{"compound": "aqueous cleavage of the Si-O bond of Si(OH)3-OSO2OH (a cluster model of SiO2 in sulfuric acid) by water (helped by H3PO4)", "system": "3 additional explicit water molecules, 1 M etchant, associative mechanism", "method": "LC-ωPBE-D3(BJ)/SMD//B3LYP-D4", "remark": "this method missed its lab check", "free energy of the pre-reaction complex with respect to the isolated reactants at 25 °C [kJ mol⁻¹]": -32.1, "Gibbs energy of activation Δ‡G for TS1 measured from the isolated reactants (formation of the Si-O bond, 25 °C) [kJ mol⁻¹]": 10.8, "G_rel of the intermediate (adduct, 25 °C, separated reactants as reference) [kJ mol⁻¹]": -9.9, "free-energy change from the separated reactants to the second transition state (Si–O bond scission accompanied by hydrogen transfer) at 25 °C [kJ mol⁻¹]": -8.6, "relative free energy of the product complex (PC) at 25 °C, with the sum of the isolated reactants set to zero [kJ mol⁻¹]": -37.4}
{"compound": "H3PO4-mediated Si–N bond cleavage in the Si(NH2)2F-NHSiH3 cluster model of SiN_x in water", "system": "4 additional explicit water molecules, 1 M etchant, associative mechanism", "method": "LC-ωPBE-D3(BJ)/SMD//B3LYP-D4", "remark": "this method missed its lab check", "Gibbs energy ΔG at 25 °C of the third intermediate (an adduct) referenced to infinitely separated reactants [kJ mol⁻¹]": -67.0, "ΔG(INT4) vs. separated reactants (adduct, 25 °C) [kJ mol⁻¹]": -70.0, "ΔG‡ of TS5 measured from the separated reactants (2 H transfers, 25 °C) [kJ mol⁻¹]": -62.2, "relative free energy ΔG of the adduct IM5 at 25 °C (separated reactants taken as zero) [kJ mol⁻¹]": -102.4, "Gibbs free energy of TS6 (Si-N bond cleavage) relative to the separated reactants at 25 °C [kJ mol⁻¹]": -58.5, "relative free energy of the product complex (PC) at 25 °C, with the sum of the isolated reactants set to zero [kJ mol⁻¹]": -101.0}
{"compound": "t-HfO2 (space group P42/nmc) with 25% Zr placed in adjacent cation planes in turn, the planes perpendicular to b of the polar phase", "system": "unstrained Hf24Zr8O64 supercell", "method": "r2SCAN meta-GGA", "remark": "not checked against measurements", "tr(ε_∞)/3": 4.82}
{"compound": "gaseous ZrO(OH)⁻", "system": "singlet, anion of: hydroxooxozirconium", "method": "ωB97M-V//ωB97X-D3(BJ)", "E(triplet) − E(singlet) [eV]": 0.61}
{"compound": "Nb", "space_group": "Im-3m", "system": "substrate-free layer, 1.83 nm thick, parallel to the (100) plane, 11-atomic-layer-thick film", "method": "RPBE on rescaled r2SCAN geometries", "DOS at E_F [states/(eV atom)]": 1.20}
{"compound": "low-density non-crystalline InGaZnO4 (mass density 4.75 g/cm³)", "system": "Zn atom (neighbours O at 1.94, 1.96 and 1.98 Å; H at 1.64 Å; nearest metal Zn at 2.85 Å; 1.64 Å from the defect) at interstitial H (charge -1; as H on metal; nearest metals Zn at 1.6 Å, In at 2.1 Å, Zn at 2.1 Å, Ga at 3.0 Å and In at 3.2 Å)", "method": "LAK on r2SCAN geometries", "remark": "such values missed their lab check; a learned potential made the glass; usually not the lowest form at this charge", "zinc-67 quadrupolar coupling C_Q [MHz]": 17.9, "electric field gradient asymmetry parameter": 0.82}
{"compound": "Rh_5 cluster on the clean distorted cubic TaN(100) surface", "system": "most stable configuration found, no reaction with the surface", "method": "DFT (PBEsol)", "remark": "the same calculation in r2SCAN+rVV10 missed its lab check; a larger cell may hold a lower, longer shape; rests on an intact structure that is metastable against reacting with the surface; a soft, vacancy-free slab, unlike the real crystal", "cluster binding energy per atom vs. separated adatoms on the surface (positive = bound) [eV]": 0.44, "energy cost of splitting off one atom as an isolated adatom [eV]": 0.72, "energy per atom above the bulk-metal reference [eV]": 1.00, "mean adsorption energy per atom relative to free atoms (positive = exothermic) [eV]": 5.68, "splitting energy into 3-atom + 2-atom adsorbed clusters [eV]": 0.91}
{"compound": "pristine rutile TiO2(110)", "system": "etch step F2(g) → F (on 1 O) + F (on 1 Ti) (F2 breaking its F-F bond), A = 1.15 nm² per surface cell", "method": "transition-state theory on rev-vdW-DF2//r2SCAN+rVV10", "remark": "not checked against measurements; a barrierless path may exist; sensitive to the slab's thickness", "log10 of the reaction rate per free site (s⁻¹) from the gas at 1 Torr and 250 °C": 4.6, "log10 of the reaction rate per free site (s⁻¹) from the gas at 1 Torr and 600 °C": 4.1}